{"compound": "Al2 Au1", "space_group": "Fm-3m", "system": "Cl_i, chlorine in its most stable position, adjacent to 4 Al and 1 Au, with off-site displacement of host Au", "method": "r²SCAN", "remark": "rough, from a coarse k-mesh", "defect relaxation volume [Å3]": 24.3}
{"compound": "a-InGaZnO4 (low density, 5.53 g/cc)", "system": "O atom (bonded to 1 In, 1 Ga and 1 Zn; 1.96 Å from the defect) at an O vacancy holding two H (charge +2; as one H on metal and a hydroxyl; the missing O was bonded to 2 In, 1 Ga and 1 Zn; nearest metals Ga at 1.7 Å, Zn at 2.0 Å, In at 2.6 Å, In at 2.9 Å and Ga at 3.1 Å)", "method": "r²SCAN", "remark": "not checked against measurements; a learned potential made the glass; without the cell's charged background, about 0.2 eV higher per unit of positive charge; with the core hole its sign may differ", "initial-state O 1s binding energy relative to the average for oxygen in the defect-free film [eV]": 0.21, "O 1s binding energy shift in the initial-state approximation, relative to the same atom without the defect [eV]": 0.36}
{"compound": "O4 Si1 Zr1", "space_group": "I4_1/amd", "system": "H_i, charge state +1", "method": "r²SCAN", "remark": "such values missed their lab check; the frozen core may make Si's shifts 10 to 20% too large", "initial-state Si 2p core-level binding energy shift relative to the pristine crystal for an atom 2.2 Å from the defect center [eV]": 0.80, "initial-state Si 2p core-level binding energy shift relative to the pristine crystal for an atom 2.5 Å from the defect center [eV]": 0.35, "initial-state Si 2p core-level binding energy shift relative to the pristine crystal for an atom 3.3 Å from the defect center [eV]": 0.26}
{"compound": "Y silicate Y-O bond cleavage by H3PO4 (Y(OH)2(H2O)-OSi(OH)3 cluster, water as solvent)", "system": "with 3 more explicit water molecules and 1 mol dm⁻³ etchant, entering group attaches to the metal first, not the most favourable route found", "method": "r2SCAN-D4/SMD//B3LYP-D4", "remark": "this method missed its lab check; the metal has fewer neighbors than in many solids, so may react far more easily than its film; the metal may hold too few waters; ωB97M-V's barriers on metals are below measured ones; forms with a further bridge, which can be much lower, were left out", "maximum Gibbs energy rise from the reactants or any minimum to a later transition state at 25 °C [kJ/mol]": 52.4}
{"compound": "bare (100) face of TiN", "system": "MoO2Cl2 adsorbed on a full inhibitor layer of trimethoxy(phenyl)silane (bound by SiPh(OMe)3 → SiC8H11O2* + CH3O*; 1.1 per nm²), less one molecule per cell,, supercell area of 1.78 nm²", "method": "transition-state theory on r2SCAN+rVV10", "remark": "not checked against measurements; with estimated vibrations", "Arrhenius activation energy of molecular desorption at 400 °C [eV]": 5.03, "log10(A_des / s⁻¹) for molecular desorption at 400 °C": 19.1, "common logarithm of k_des in s⁻¹ for the molecularly adsorbed species leaving intact at 250 °C": -29.4, "common logarithm of k_des in s⁻¹ for the molecularly adsorbed species leaving intact at 400 °C": -18.5, "common logarithm of k_des in s⁻¹ for the molecularly adsorbed species leaving intact at 550 °C": -11.7}
{"compound": "beta-Ga2O3", "space_group": "C2/m", "system": "Ag_Ga, lowest-energy configuration for each charge state", "method": "HSE", "remark": "the supercell may bias an open shell's anisotropy; not checked against measurements", "gradient of formation energy against tensile biaxial strain, (001) plane, charge +1, p-type limit (E_F at VBM) [meV/%]": -68, "∂E_form/∂ε for [100] uniaxial loading with free lateral relaxation, tensile strain positive, charge +1, Fermi energy at the VBM [meV/%]": 16}
{"compound": "a-In–Ga–Zn–O with cation ratio In:Ga:Zn = 4:1:1", "system": "O atom (bonded to 1 In, 1 Ga and 1 Zn; to 2 In, 1 Ga and 1 Zn without the defect; 2.31 Å from the defect) at an O vacancy (charge +2; the missing O was bonded to 2 In and 2 Ga; nearest metals Ga at 2.2 Å, In at 2.3 Å, In at 2.5 Å, Ga at 2.8 Å and Zn at 3.3 Å)", "method": "r²SCAN", "remark": "not checked against measurements; a learned potential made the glass; includes a lasting rearrangement of the glass; without the cell's charged background, about 0.2 eV higher per unit of positive charge; with the core hole its sign may differ", "initial-state O 1s binding energy relative to the average for oxygen in the defect-free film [eV]": -0.20, "O 1s binding energy shift in the initial-state approximation, relative to the same atom without the defect [eV]": -0.37}
{"compound": "scission of surface-bound CHCHCHCCHCH into surface-bound CHCHCHC and C2H2 on Ru(10-11)", "method": "rev-vdW-DF2", "C–C separation in the transition state of the bond undergoing scission [angstrom]": 1.99, "rigid-slab imaginary frequency at the first-order saddle point, given as a positive number [cm-1]": 249, "Bader charge on the adsorbate in the transition state (net) [e]": -1.27, "ZPE correction to E_a,fwd [eV]": -0.01}
{"compound": "the 180° domain wall on (11-20) in wurtzite MgTe", "system": "the armchair inversion boundary, at +3% biaxial strain across the polar axis", "method": "LDA on r2SCAN+rVV10 geometries", "remark": "not checked against measurements", "domain wall energy density [mJ/m²]": 61.6, "Peierls energy barrier for one-step translation of the whole domain wall [mJ/m²]": 62.0}
{"compound": "AlCl3 on the Al-terminated (110) surface of Al3Ti", "method": "detailed balance with unit sticking on r2SCAN+rVV10//rev-vdW-DF2", "remark": "the same calculation in rev-vdW-DF2 missed its lab check on binding energies", "log10 of the desorption rate constant in s⁻¹ at 200 °C": -5.7, "log10 of the desorption rate constant in s⁻¹ at 300 °C": -1.9, "log10 of the desorption rate constant in s⁻¹ at 400 °C": 0.8}
{"compound": "fluorinated alpha-Al2O3(0001), 10.2 F/nm²", "system": "reaction Al(C2H5)2* + F* + Zn(C2H5)2(g) → Al(C2H5)3* + ZnF(C2H5)(g) at a top Al atom (originally bonded to 3 F and 3 O), rebuilt surface, 1.37 nm² simulation cell", "method": "r2SCAN+rVV10", "remark": "not checked against measurements; a state may be metastable; the starting site has a lower form; the surface has many rebuilt forms, and lower ones may exist", "reaction energy for uptake of the ligand [eV]": 1.18}
{"compound": "amorphous In-Ga-Zn oxide (In:Ga:Zn = 1:1:4)", "system": "O atom (bonded to 2 In and 1 Ga; 3.28 Å from the defect) at an O vacancy (charge +2; the missing O was bonded to 2 In and 2 Zn; nearest metals Zn at 2.4 Å, In at 2.4 Å, In at 2.4 Å, Zn at 2.9 Å and Zn at 3.4 Å)", "method": "HSE06 on r2SCAN geometries", "remark": "such values missed their lab check; a learned potential made the glass", "¹⁷O quadrupole coupling C_Q (eQV_zz/h) [MHz]": 4.85}
{"compound": "model native oxide of W: a-WO3, 4.1 OH nm⁻²", "system": "reaction O-H* + MoO2Br2 → O-MoO2Br* + HBr, supercell area of 1.46 nm²", "method": "optB88-vdW//r2SCAN+rVV10", "remark": "not checked against measurements; one patch of a glass that a learned potential made", "adsorbed-product state energy with respect to the isolated reactants [eV]": -0.38, "reaction energy from the separated reactants to the separated products [eV]": -0.10, "product desorption energy [eV]": 0.28}
{"compound": "aqueous In-As scission with HCl as the etching species (In(OH)2(H2O)-AsH2 cluster for InAs)", "system": "3 more waters included explicitly, 1 mol dm⁻³ etchant with its components already associated, metal first takes up the new ligand", "method": "ωB97M-V/SMD//B3LYP-D4", "remark": "this method missed its lab check; includes the metal's uptake of water; the metal may hold too few waters", "electronic energy of the pre-reaction complex with respect to the separated reactants [kJ/mol]": -123.7, "electronic energy of the first transition state (In-Cl bond formation) relative to the separated reactants [kJ/mol]": -113.0, "ΔE_el(INT1, bond intact, new non-aqua ligand on the metal) vs. separated reactants [kJ/mol]": -137.3, "electronic energy of TS2 (H transfer) relative to the separated reactants [kJ/mol]": -29.3, "electronic energy of the second intermediate (bond intact, new non-water ligand on the metal) relative to separated reactants [kJ/mol]": -81.3, "E_elec(TS3, In–As cleavage) − ΣE_elec(isolated reactants) [kJ/mol]": -64.4}
{"compound": "polar orthorhombic (Pca21) HfO2 with Ce on 12.5% of the cation sites", "system": "stress-free, one quasi-random Hf28Ce4O64 cell, uniform polarization reversal with the polar and spacer layers swapping roles", "method": "DFT-LDA", "remark": "the same calculation in r2SCAN+rVV10 missed its lab check; another path to the same state is lower; real films switch at far lower fields", "homogeneous-switching coercive field from the path's steepest slope, forward [MV/cm]": 19.2, "ideal coercive field from the steepest point of the switching energy profile, backward [MV/cm]": 17.6}
{"compound": "surface reaction CH3C(CH)CH2_ads → CH3C(CH)CH_ads + H_ads on RhAl(110), Al/Rh termination", "method": "harmonic transition-state theory on RPBE//rev-vdW-DF2", "log10(k_1/s⁻¹), forward step, T = 200 °C": 7.5, "log10(k_1/s⁻¹), forward step, T = 300 °C": 8.5, "log10(k_1/s⁻¹), forward step, T = 400 °C": 9.3, "log10 of the reverse rate constant in s⁻¹ at 300 °C, per site at unit coverages": 9.1}
{"compound": "the gas-phase reaction Pb(NEtMe)2 → Pb(NHMe)(NEtMe) + C2H4", "method": "CCSD(T)//PBE0-D3(BJ)", "remark": "not checked against measurements", "ΔH‡ (298 K), one step [kJ/mol]": 243.3}
{"compound": "gas-phase reaction [AlCl2(NEt2)]2 → 2 AlCl2(NEt2)", "method": "a collision-limit estimate on ωB97M(2)//PBE0-D3(BJ)", "remark": "not checked against measurements", "log10 of an upper bound on the high-pressure rate constant in s⁻¹ at 200 °C": -9.0, "log10 of an upper bound on the high-pressure rate constant in s⁻¹ at 300 °C": -3.8, "log10 of an upper bound on the high-pressure rate constant in s⁻¹ at 400 °C": -0.2}
{"compound": "amorphous InZnO_x (In/Zn = 1/2)", "system": "O atom (bonded to 1 In and 3 Zn at 1.95 to 2.27 Å) (the higher in coupling of 2 such), pristine, quenched model 2", "method": "r2SCAN with semicore states", "remark": "such values missed their lab check; a learned potential made the glass", "¹⁷O quadrupole coupling C_Q (eQV_zz/h) [MHz]": -2.26}
{"compound": "gas-phase dissociative ionization e⁻ + Me2O → CH2OMe + H⁺ + 2 e⁻", "system": "parent molecule: dimethyl ether", "method": "CCSD(T)//ωB97X-D3(BJ)", "thermodynamic energy threshold E_thr at 0 K [eV]": 17.68}
{"compound": "the aqueous cleavage of the B-O bond of [B(OH)F2-OSiH3]⁻ (a cluster model of borosilicate glass) by water", "system": "3 further explicit waters, in pure water, an alternative to the lowest path found, dissociative path", "method": "PBE0-D3(BJ)/SMD//B3LYP-D4", "remark": "this method missed its lab check; rough, as a constrained structure stands in for a saddle", "maximum Gibbs energy rise from the reactants or any minimum to a later transition state at 25 °C [kJ/mol]": 103.3}
{"compound": "aqueous equilibrium [Ce(H2O)8]³⁺ + HPO4²⁻ ⇌ [Ce(HPO4)(H2O)8]⁺", "system": "ligand, in any protonation state: phosphate", "method": "PBE0-D3(BJ)/SMD//B3LYP-D4 with no outer waters", "remark": "the same calculation in ωB97M-V/SMD missed its lab check; the method's mean absolute error on like measurements is 8.8 log units", "log10 of the complex formation constant at 25 °C": 14.1}
{"compound": "Co(tmeda)(C2H4)Cl adsorbed on Al/Co-terminated CoAl(110)", "system": "tmeda: tetramethylethylenediamine", "method": "optB88-vdW//rev-vdW-DF2", "remark": "the same calculation in rev-vdW-DF2 missed its lab check; a pose with a barely broken bond is lower; some starts fell apart, so it may be short-lived", "formation energy (reference states: Co(s), CH4(g), NH3(g), HCl(g), H2(g)) [eV]": 5.04}
{"compound": "intermediate formed when AlF3 undergoes gas-phase ligand exchange with AlI3 to yield AlF2I and AlFI2", "system": "singlet, both breaking and forming bonds present", "method": "PW6B95-D3(BJ)//ωB97X-D3(BJ)", "remark": "not checked against measurements", "enthalpy relative to the separated reactants at 298 K [kJ/mol]": -154.7}
{"compound": "N1 Ta2", "space_group": "P-31m", "system": "vacancy-mediated migration of W, substituting for Ta, as a complex with a vacant Ta site", "method": "RPBE on r2SCAN geometries", "remark": "the same calculation in r2SCAN missed its lab check", "activation energy of diffusion at a fixed vacancy concentration [eV]": 3.30}
{"compound": "SiBrCl3(a) → SiCl3(a) + Br(a) on the Si-terminated (110) face of Mo5Si3", "method": "harmonic transition-state theory on RPBE//rev-vdW-DF2", "remark": "DFT didn't follow the whole path; the reactant is unbound in this method, so this means little", "log10(k_1/s⁻¹), forward step, T = 200 °C": 4.6, "log10(k_1/s⁻¹), forward step, T = 300 °C": 6.0, "log10(k_1/s⁻¹), forward step, T = 400 °C": 7.0}
{"compound": "MoF3⁺ + H + 2e⁻ channel in electron ionization of gaseous MoHF3", "method": "ωB97M-V//ωB97X-D3(BJ)", "remark": "not checked against measurements", "thermodynamic energy threshold E_thr at 0 K [eV]": 11.97}
{"compound": "one F atom replacing one O atom in amorphous In-Ga-Zn oxide (In:Ga:Zn atomic ratio 2:1:2)", "system": "O site, pre-defect bonds 1.78/1.91 Å to Ga and 2.15 Å to In, E_F = E_C, vs. ½F2 and ½O2", "method": "HSE", "remark": "a learned potential made the glass; not checked against measurements; one site in one model", "E_form, charge state +1 [eV]": -1.15, "E_form, charge state -1 [eV]": 1.23}
{"compound": "ordered Hf0.5Zr0.5O2", "space_group": "Pc", "system": "Si_Hf–O_i center, chemically ordered alloy, most stable configuration at every charge state", "method": "HSE", "remark": "not checked against measurements", "change in defect formation energy at -1.5% volumetric strain under hydrostatic deformation, charge state 0 [meV]": 79, "change in defect formation energy at +1.5% volumetric strain under hydrostatic deformation, charge state 0 [meV]": -93, "strain-induced shift in formation energy under -2% in-plane biaxial strain on (001), charge state q = 0 [meV]": 350, "strain-induced shift in formation energy under +2% in-plane biaxial strain on (001), charge state q = 0 [meV]": -451, "strain-induced shift in formation energy for charge state q = 0, uniaxial stress along [100], ε = -1% [meV]": 40, "strain-induced shift in formation energy for charge state q = 0, uniaxial stress along [100], ε = +1% [meV]": -60}
{"compound": "SnCl4/α-quartz SiO2(0001), geminal silanol density 9.7 nm⁻²", "system": "not dissociated, surface concentration 0.70E14 cm-2", "method": "HSE06-D3//r2SCAN+rVV10", "remark": "the same calculation in r2SCAN+rVV10 missed its lab check", "ΔE_ads (negative means binding) [eV]": -0.61}
{"compound": "reaction Ti(CH3)Cl3* + SiH3* → Ti(CH3)Cl2* + SiH3Cl* on Si-terminated C49-TiSi2(021) (axes a < c < b)", "method": "harmonic transition-state theory on r2SCAN+rVV10//rev-vdW-DF2", "remark": "the same calculation in rev-vdW-DF2 missed its lab check on barriers; the surface itself rearranges; the barrier may be too low, as DFT didn't follow the whole path; DFT didn't follow the whole path", "log10 of the reverse rate constant in s⁻¹ at 300 °C, per site at unit coverages": 1.0}
{"compound": "the gas-phase dissociation SnCl3(OEt) → SnCl3 + OEt", "method": "ωB97M-V//ωB97X-D3(BJ)", "remark": "not checked against measurements; a structure keeps a stray imaginary mode", "bond strength (BDE, 0 K) [eV]": 3.03}